Ni$_{5}$Mn, (10$\bar{1}$0) slab, t$_{film}$ ≈ 7 Å, surface ∥ parent {11-20}_hex, Pd replacing the outermost Ni; r²SCAN; work function: 4.59 eV